{"formula": "TiNb3C2N2", "sg": "I4/mmm", "case": "neutral C-on-N antisite, 32-atom cell", "xc": "OFR2", "density of electronic states g(E) within roughly 0.4 eV on either side of the Fermi level [states/eV per atom]": 0.401}
{"formula": "MgSc2Sn", "sg": "P4/mmm, No. 123", "case": "Sb_Sn, 1-in-8 replacement", "xc": "r2SCAN+SOC", "density of electronic states g(E) within roughly 0.4 eV on either side of the Fermi level [states/eV per atom]": 0.926}
{"formula": "Au2Bi3", "sg": "P63/mmc, No. 194", "case": "In_Au, 1-in-12 replacement", "xc": "r2SCAN+SOC", "density of electronic states g(E) within roughly 0.4 eV on either side of the Fermi level [states/eV per atom]": 0.414}
{"formula": "Zr5NbC6", "sg": "C2/m, No. 12", "case": "Si_C (site 2 of 2), 1-in-18 replacement", "xc": "GGA-PBEsol", "density of electronic states g(E) within roughly 0.4 eV on either side of the Fermi level [states/eV per atom]": 0.235}
{"formula": "ThSi2-type YSi2", "sg": "I41/amd", "case": "Ce substituting for Y, 1 in 10", "xc": "HSE", "density of electronic states g(E) within roughly 0.4 eV on either side of the Fermi level [states/eV per atom]": 0.389}
{"formula": "MgTiZn6", "sg": "P4/mmm, No. 123", "case": "Ca_Mg, 1-in-4 replacement", "xc": "GGA-PBEsol", "density of electronic states g(E) within roughly 0.4 eV on either side of the Fermi level [states/eV per atom]": 0.587}
{"formula": "ordered Zr0.125Ti0.875N", "sg": "Cmmm, No. 65", "xc": "GGA-PBEsol", "density of electronic states g(E) within roughly 0.4 eV on either side of the Fermi level [states/eV per atom]": 0.404}
{"formula": "Ba4SrIn6", "sg": "P-6m2, No. 187", "case": "V_In^{×} (10-fold site), 33-atom simulation cell", "xc": "rMS-RPBEl", "density of electronic states g(E) within roughly 0.4 eV on either side of the Fermi level [states/eV per atom]": 0.678}
{"formula": "LaZn2GeC", "sg": "Cmcm, No. 63", "xc": "r²SCAN", "density of electronic states g(E) within roughly 0.4 eV on either side of the Fermi level [states/eV per atom]": 0.382}
{"formula": "SrMgZnGa2", "sg": "I-4m2, No. 119", "xc": "HSE", "density of electronic states g(E) within roughly 0.4 eV on either side of the Fermi level [states/eV per atom]": 0.365}
{"formula": "Ba3Pt7B2", "sg": "C2/m, No. 12", "case": "C_B, 1-in-6 replacement", "xc": "vdW-DF2", "density of electronic states g(E) within roughly 0.4 eV on either side of the Fermi level [states/eV per atom]": 0.324}
{"formula": "Cu3AsS4", "sg": "I-42m, No. 121", "case": "Rh_As, 1-in-4 replacement", "xc": "r²SCAN", "density of electronic states g(E) within roughly 0.4 eV on either side of the Fermi level [states/eV per atom]": 0.239}